{"compound": "gaseous LuOF", "system": "name: fluorooxolutetium", "method": "ωB97M-V//ωB97X-D3(BJ)", "Lu 6s AO contribution to the excess-electron MO (optimized anion) [%]": 63, "Lu 5d AO contribution to the excess-electron MO (optimized anion) [%]": 6, "contribution from outside the free atoms' occupied shells to the extra electron's orbital in the optimised anion [%]": 27, "RMS orbital radius of the additional electron in the relaxed negative ion [angstrom]": 2.4}